Simulation summary

We ran r2SCAN on Hf5BN4 (I4/m) and found that its degree of elongation of the equilibrium particle shape is 1.03, its equilibrium crystal shape (ECS) flatness is 1, its area-weighted mean surface energy from the Wulff construction is 1.76 J m-2, its formation energy at a particle size of 5 nm is -1.525 eV/atom and its Wulff shape sphericity Ψ is 0.83. We ran r2SCAN on ZrCoGe (Pnma) and found that its degree of elongation of the equilibrium particle shape is 1.12, its equilibrium crystal shape (ECS) flatness is 1.07, its Wulff area fraction of the main facet family is 28 %, its area-weighted mean surface energy from the Wulff construction is 1.89 J m-2, its formation energy at a particle size of 5 nm is -0.449 eV/atom and its Wulff shape sphericity Ψ is 0.95. We ran r2SCAN on CdIn2GeN4 (I-42m) and found that its degree of elongation of the equilibrium particle shape is 1, its equilibrium crystal shape (ECS) flatness is 1.13, its Wulff area fraction of the main facet family is 35 %, its area-weighted mean surface energy from the Wulff construction is 1.61 J m-2, its formation energy at a particle size of 5 nm is 0.096 eV/atom and its Wulff shape sphericity Ψ is 0.928. We ran r²SCAN+rVV10 on CaRhBi (Pnma) and found that its degree of elongation of the equilibrium particle shape is 1.01, its equilibrium crystal shape (ECS) flatness is 1.11, its Wulff area fraction of the main facet family is 23 %, its area-weighted mean surface energy from the Wulff construction is 1.013 J m-2, its formation energy at a particle size of 5 nm is -0.467 eV/atom and its Wulff shape sphericity Ψ is 0.96. We ran r2SCAN on AgPdZr2F11 (C2/m) and found that its degree of elongation of the equilibrium particle shape is 1.339, its equilibrium crystal shape (ECS) flatness is 1.08, its Wulff area fraction of the main facet family is 32 %, its area-weighted mean surface energy from the Wulff construction is 0.40 J m-2, its formation energy at a particle size of 5 nm is -3.074 eV/atom and its Wulff shape sphericity Ψ is 0.87. When Fe3P (I-4) is calculated with r2SCAN, the degree of elongation of the equilibrium particle shape is 1.24, the equilibrium crystal shape (ECS) flatness is 1, the Wulff area fraction of the main facet family is 61 %, the area-weighted mean surface energy from the Wulff construction is 1.51 J m-2, the formation energy at a particle size of 5 nm is -0.118 eV/atom and the Wulff shape sphericity Ψ is 0.88. We ran r2SCAN on TmRuSn2 (Cmcm) and found that its degree of elongation of the equilibrium particle shape is 1.04, its equilibrium crystal shape (ECS) flatness is 1.1, its Wulff area fraction of the main facet family is 28.8 %, its area-weighted mean surface energy from the Wulff construction is 1.13 J m-2, its formation energy at a particle size of 5 nm is -0.352 eV/atom and its Wulff shape sphericity Ψ is 0.96. We ran r²SCAN+rVV10 on rubidium hexahydroxostannate (R-3) and found that its degree of elongation of the equilibrium particle shape is 1, its equilibrium crystal shape (ECS) flatness is 1.24, its Wulff area fraction of the main facet family is 56 %, its area-weighted mean surface energy from the Wulff construction is 0.36 J m-2, its formation energy at a particle size of 5 nm is -1.449 eV/atom and its Wulff shape sphericity Ψ is 0.87. When Ba5Bi3 (P63/mcm) is calculated with r2SCAN, the degree of elongation of the equilibrium particle shape is 1, the equilibrium crystal shape (ECS) flatness is 1.216, the Wulff area fraction of the main facet family is 24 %, the area-weighted mean surface energy from the Wulff construction is 0.48 J m-2, the formation energy at a particle size of 5 nm is -0.978 eV/atom and the Wulff shape sphericity Ψ is 0.97. We ran r2SCAN on K2MgZnF6 (P4/mmm) and found that its degree of elongation of the equilibrium particle shape is 1, its equilibrium crystal shape (ECS) flatness is 1.01, its Wulff area fraction of the main facet family is 59 %, its area-weighted mean surface energy from the Wulff construction is 0.60 J m-2, its formation energy at a particle size of 5 nm is -3.138 eV/atom and its Wulff shape sphericity Ψ is 0.862. We ran r²SCAN+rVV10 on CrB-type niobium monoboride (Cmcm) and found that its degree of elongation of the equilibrium particle shape is 1.03, its equilibrium crystal shape (ECS) flatness is 1.05, its Wulff area fraction of the main facet family is 35 %, its area-weighted mean surface energy from the Wulff construction is 3.642 J m-2, its formation energy at a particle size of 5 nm is -0.540 eV/atom and its Wulff shape sphericity Ψ is 0.95. We ran r2SCAN on Nb3Ge2 (P4/mbm) and found that its degree of elongation of the equilibrium particle shape is 1, its equilibrium crystal shape (ECS) flatness is 1, its Wulff area fraction of the main facet family is 54.1 %, its area-weighted mean surface energy from the Wulff construction is 1.78 J m-2, its formation energy at a particle size of 5 nm is -0.259 eV/atom and its Wulff shape sphericity Ψ is 0.95. When CeO2 (Fm-3m) is measured, the mean surface energy is 1.16 J/m² (surface enthalpy, anhydrous surface, averaged over facets, calorimetry on nanoparticles). We ran r2SCAN on cubic ceria and found that its degree of elongation of the equilibrium particle shape is 1, its equilibrium crystal shape (ECS) flatness is 1, its area-weighted mean surface energy from the Wulff construction is 0.864 J m-2, its formation energy at a particle size of 5 nm is -3.615 eV/atom and its Wulff shape sphericity Ψ is 0.85. When Ni7Si3 (C2/m) is calculated with r2SCAN, the degree of elongation of the equilibrium particle shape is 1.04, the equilibrium crystal shape (ECS) flatness is 1.04, the Wulff area fraction of the main facet family is 36 %, the area-weighted mean surface energy from the Wulff construction is 1.984 J m-2, the formation energy at a particle size of 5 nm is -0.291 eV/atom and the Wulff shape sphericity Ψ is 0.93. We ran r2SCAN on LiBa4Sb3O12 (Im-3m) (remark: with most of the surface rearranged) and found that its degree of elongation of the equilibrium particle shape is 1, its equilibrium crystal shape (ECS) flatness is 1, its area-weighted mean surface energy from the Wulff construction is 1.11 J m-2, its formation energy at a particle size of 5 nm is -2.262 eV/atom and its Wulff shape sphericity Ψ is 0.961. We ran r2SCAN on RuNbO4 (I41md) and found that its degree of elongation of the equilibrium particle shape is 1.31, its equilibrium crystal shape (ECS) flatness is 1, its Wulff area fraction of the main facet family is 54.1 %, its area-weighted mean surface energy from the Wulff construction is 1.26 J m-2, its formation energy at a particle size of 5 nm is -1.996 eV/atom and its Wulff shape sphericity Ψ is 0.89.